1. quartz (SiO2) (P3_221, trigonal), (0001) face, 16.3 Å film: MACE-MPA-0+D3(BJ) (machine-learned potential) surface energy σ 2.37 J m⁻² [expt.: SiO2 (quartz, P3121): mean surface energy 0.78 J/m² (powder)]
2. ScAlO3 (R32): DFT-PBE theoretical maximum gap around the Fermi energy 4.417 eV, theoretical energy gap between occupied and unoccupied states 4.417 eV
3. (010) ordered Ge0.125Si0.875 surface (Cmm2, orthorhombic), 9.5 Å film, hydrogen-capped: DFT-PBE IP 4.58 eV
4. Ga2Al2SbAs3 (R3m): PET-MAD-S 1.6 (machine-learned potential) volume per atom 24.4 Å3/atom
5. Rb4Pd3Ni3S8 (C2, monoclinic), substitutional chromium on the nickel site (site 3 of 3), 1 in 6: MACE-MPA-0 (machine-learned potential) substitution energy E_sub -0.21 eV
6. ordered AlSe0.5S0.5 (P6_3mc, hexagonal), isolated sheet, 1 layer: DFT (LDA) energy of cleavage 0.15 J m⁻²
7. Cu, (110) slab, about 9 Å thick: DFT (LDA) work function Φ 4.71 eV
8. Mo2STe3 (P3m1), neutral S vacancy, 24-atom cell: r2SCAN+rVV10 (remark: doubtful) net spin magnetization integrated over the cell 0.125 μB, highest spin moment of any atom 0.067 μB
9. rock-salt AgCl: DFT (LDA) theoretical band gap 0.60 eV [expt.: band gap 3.25 eV]
10. C (R-3m), sheet, 3 layers: rVV10 energy of cleavage 0.43 J m⁻²
11. RuIr (R-3m), (11-20) surface, 8.1 Å film: DFT (r2SCAN) mean distance to the closest neighbouring atom 2.579 Å, extent of the slab's atomic coordinates along the surface normal 6.519 Å, shortest interatomic distance 2.556 Å
12. TiTaCo6 (P4/mmm, tetragonal), substitutional hafnium on the tantalum site, 1 in 4: DFT (LDA) a-axis length 3.536 Å, length of lattice vector c 7.045 Å, average distance from the dopant site to its 12 nearest neighbors 2.540 Å, relative change in volume per atom 0.518 %